First-principles data

| Crystal | Symmetry | System | Functional | Remark | Result |
|---|---|---|---|---|---|
| Co$_{3}$Si$_{2}$Ge$_{2}$ | #8 | - | GGA-PBEsol | - | DOS near E$_{F}$ (about ±0.4 eV) 0.783 states/eV per atom; maximum zone-centre vibrational frequency of the computational cell 392.4 1/cm |
| YSc2Al | P4/mmm | neutral Sc-on-Al antisite, 32-atom cell | SCAN+rVV10 | - | DOS near E$_{F}$ (about ±0.4 eV) 1.218 states/eV per atom |
| Ag$_{3}$SiTe$_{4}$ | #31 | - | WC | - | DOS near E$_{F}$ (about ±0.4 eV) 0.490 states/eV per atom |
| Y$_{8}$SbAs$_{3}$Te$_{4}$ | #166 | neutral arsenic monovacancy (V$_{\mathrm{As}}$), periodic cell with 32 atoms | r²SCAN | - | DOS near E$_{F}$ (about ±0.4 eV) 0.419 states/eV per atom |
| CuRh$_{5}$Sc$_{2}$B$_{2}$ | #127 | - | MS-B86bl | - | DOS near E$_{F}$ (about ±0.4 eV) 0.482 states/eV per atom |
| SnLa$_{4}$SbSe$_{2}$ | #10 | neutral tin-on-selenium antisite defect (Sn$_{\mathrm{Se}}$) (site 2 of 2), periodic cell with 32 atoms | r2SCAN+D3(BJ) | - | DOS near E$_{F}$ (about ±0.4 eV) 0.305 states/eV per atom |
| IrRu$_{4}$ | #166 | platinum incorporated on the iridium sublattice (Pt$_{\mathrm{Ir}}$), 1 of 7 replaced | BEEF-vdW | - | DOS near E$_{F}$ (about ±0.4 eV) 1.043 states/eV per atom |
| W$_{2}$V$_{11}$ | #166 | neutral vanadium monovacancy (v$_{\mathrm{V}}$) (6-fold site), periodic cell with 52 atoms | HSE | - | DOS near E$_{F}$ (about ±0.4 eV) 0.590 states/eV per atom |
| AlNiHf$_{4}$ | #97 | gallium incorporated on the aluminum sublattice (Ga$_{\mathrm{Al}}$), 1 of 4 replaced | GGA-PBEsol | - | DOS near E$_{F}$ (about ±0.4 eV) 1.099 states/eV per atom |
| Cu$_{2}$Pd$_{6}$B | #225 | lithium incorporated on the palladium sublattice (Li$_{\mathrm{Pd}}$), 1 of 24 replaced | r²SCAN | doubtful | DOS near E$_{F}$ (about ±0.4 eV) 0.457 states/eV per atom |
| Ga$_{3}$PtZr$_{2}$ | #194 | neutral zirconium-on-platinum antisite defect (Zr$_{\mathrm{Pt}}$), periodic cell with 36 atoms | HSE | - | DOS near E$_{F}$ (about ±0.4 eV) 0.587 states/eV per atom |
| MnB2 | P6/mmm | Ga substituting for Mn, 1 in 8 | HISS | not the ground state | DOS near E$_{F}$ (about ±0.4 eV) 0.203 states/eV per atom; spin polarization P close to the Fermi level 52.27 %; net spin magnetic moment per cell 24.75 μB; highest spin magnetic moment among all atomic sites 3.611 μB |
| Pt$_{6}$Co$_{5}$Mo | #71 | - | r²SCAN | doubtful | DOS near E$_{F}$ (about ±0.4 eV) 0.720 states/eV per atom; spin polarization P close to the Fermi level -41.33 %; highest spin magnetic moment among all atomic sites 2.108 μB |
| VZr$_{6}$Sb$_{2}$ | #157 | indium incorporated on the antimony sublattice (In$_{\mathrm{Sb}}$), 1 of 6 replaced | DFT-LDA | - | DOS near E$_{F}$ (about ±0.4 eV) 0.934 states/eV per atom |
| ordered Hf$_{0.8}$Ti$_{0.2}$C | #87 | - | GGA-PBEsol | - | DOS near E$_{F}$ (about ±0.4 eV) 0.144 states/eV per atom |
| Sc$_{4}$AsTe$_{3}$ | #139 | iodine incorporated on the tellurium sublattice (I$_{\mathrm{Te}}$) (site 1 of 2), 1 of 12 replaced | vdW-DF3-opt2 | - | DOS near E$_{F}$ (about ±0.4 eV) 0.663 states/eV per atom |
| YTa2Ni9 | R-3m | - | HSE | - | DOS near E$_{F}$ (about ±0.4 eV) 0.605 states/eV per atom |
| Ti2Au | I4/mmm | neutral Ti vacancy, 27-atom cell | r²SCAN | - | DOS near E$_{F}$ (about ±0.4 eV) 0.790 states/eV per atom |
| MoCl$_{3}$Br | #71 | - | rVV10 | - | DOS near E$_{F}$ (about ±0.4 eV) 0.602 states/eV per atom; maximum zone-centre vibrational frequency of the computational cell 364.6 1/cm |
| Au$_{4}$Ti | #12 | - | HSE | - | DOS near E$_{F}$ (about ±0.4 eV) 0.464 states/eV per atom |
| BaGdO3 | R-3c | neutral Gd vacancy, 30-atom cell | HSE | doubtful: the cells may be in different spin or electronic states, so their differences needn't come from the stated change | DOS near E$_{F}$ (about ±0.4 eV) 0.066 states/eV per atom |
| dititanium carbide | #141 | gadolinium incorporated on the titanium sublattice (Gd$_{\mathrm{Ti}}$), 1 of 16 replaced | HSEsol | - | DOS near E$_{F}$ (about ±0.4 eV) 0.369 states/eV per atom; spin polarization P close to the Fermi level -3.08 %; net spin magnetic moment per cell 7.843 μB; highest spin magnetic moment among all atomic sites 7.041 μB |
| Co$_{2}$RhLa$_{6}$ | #162 | zirconium incorporated on the lanthanum sublattice (Zr$_{\mathrm{La}}$), 1 of 18 replaced | r2SCAN+rVV10+SOC | - | DOS near E$_{F}$ (about ±0.4 eV) 0.929 states/eV per atom |
| GaTi$_{2}$C MAX phase | #194 | nitrogen incorporated on the carbon sublattice (N$_{\mathrm{C}}$), 1 of 8 replaced | AM05 | - | DOS near E$_{F}$ (about ±0.4 eV) 0.380 states/eV per atom |
| Rh$_{7}$Si | #25 | - | r²SCAN | - | DOS near E$_{F}$ (about ±0.4 eV) 1.220 states/eV per atom |
| Cr$_{4}$CP$_{3}$ | #5 | - | mBEEF | - | DOS near E$_{F}$ (about ±0.4 eV) 0.625 states/eV per atom |
| Pd$_{4}$SrSi$_{2}$ | #136 | neutral palladium monovacancy (V$_{\mathrm{Pd}}$), periodic cell with 28 atoms | r2SCAN+SOC | - | DOS near E$_{F}$ (about ±0.4 eV) 0.437 states/eV per atom |
| ZnNi$_{6}$Ta | #123 | tungsten incorporated on the tantalum sublattice (W$_{\mathrm{Ta}}$), 1 of 4 replaced | MS-PBEl | - | DOS near E$_{F}$ (about ±0.4 eV) 0.677 states/eV per atom |
| V$_{3}$Nb$_{5}$C$_{3}$N$_{5}$ | #156 | oxygen incorporated on the nitrogen sublattice (O$_{\mathrm{N}}$) (site 3 of 5), O doping level: 5% | HSE | - | DOS near E$_{F}$ (about ±0.4 eV) 0.350 states/eV per atom |
| Hf$_{4}$C$_{2}$SbTe | #187 | - | GGA-PBEsol | - | DOS near E$_{F}$ (about ±0.4 eV) 0.330 states/eV per atom |
| Al$_{4}$Ni$_{3}$Pt | #139 | indium incorporated on the aluminum sublattice (In$_{\mathrm{Al}}$), 1 of 16 replaced | HSE | - | DOS near E$_{F}$ (about ±0.4 eV) 0.319 states/eV per atom |
| NiCo$_{5}$S$_{8}$ | #119 | neutral nickel-on-sulfur antisite defect (Ni$_{\mathrm{S}}$) (next to 3 Co and 1 Ni), periodic cell with 28 atoms | r²SCAN | - | DOS near E$_{F}$ (about ±0.4 eV) 0.727 states/eV per atom |